When AuNa2Sn [F-43m] is calculated with optB88-vdW, the electronic DOS in a window of about ±0.2 eV centered on the Fermi energy is 0.344 states/eV per atom and the ⟨v_F⟩ is 7.679 10⁵ m/s.